First-principles data

r2SCAN + one-dimensional multiphonon theory with HSE06 coupling run on diamond-cubic germanium in Fd-3m, cubic, substitutional indium paired with substitutional indium, net spin 0 μB at charge 0 and 1 μB at charge -1 (remark: the pair isn't bound at some charges; other routes probably dominate; such values missed their lab check badly, and real capture can be far faster) finished: electron trapping cross-section at 300 K, direct multiphonon mechanism, trap charge 0 before capture = 1.1e-16 cm²
PBEsol ΔSCF on r2SCAN geometries run on metal-insulator-metal stack of monoclinic (010) HfO2 with (001) TiN electrodes, O atom (bonded to 4 Hf at 2.09 to 2.48 Å; 2.5 Å from the defect's centre; 4.2 Å into the monoclinic HfO2(010) from the electrode's outer plane) at an O vacancy (4.4 Å into the monoclinic HfO2(010) from the electrode's outer plane) in a stack (remark: atoms' shifts narrowly missed their lab check; one small model of the interface; the stack has a lower, rebuilt form; the shift's zero is unsure by a few tenths of an eV) finished: O 1s binding energy minus its mean over atoms 3 to 5.5 Å from the metal in monoclinic HfO2(010) without the defect = 0.28 eV, initial-state component of the O 1s CLS vs. the mean line in pristine m-HfO2(010) at 3–5.5 Å from the metal = 0.43 eV, O 1s ΔBE, final-state part (ref. mean line 3–5.5 Å from the metal in defect-free m-HfO2(010)) = -0.15 eV
RPBE run on θ-CuAl2(001)/WC-type TaN(0001) coincidence interface with Al and Ta terminations respectively, Mn on an Al site, one solute atom per 1.08 nm², matched at 3:15 surface cells, rotated by 15°, TaN strained by 0.1% and -3.7% (remark: the same calculation in r2SCAN missed its lab check; an idealized interface, with no sites tried inside the TaN; the fracture surfaces are metastable; the conductor would break within itself first) finished: change in Griffith work of interfacial separation per solute atom (Rice-Wang, negative if embrittling), solute on the TaN fracture surface = 0.33 eV
r2SCAN run on Rh in Fm-3m, cleavage through a sheet of S on Rh sites in the (111) plane, 4.0 S per nm² or 1 per 4 primitive cells of the plane, neutral cell, cut between atomic planes 2.19 Å apart (remark: not checked against measurements; r2SCAN probably overstates the clean faces' magnetism) finished: ideal work of separation to form two relaxed surfaces = 3.46 J/m²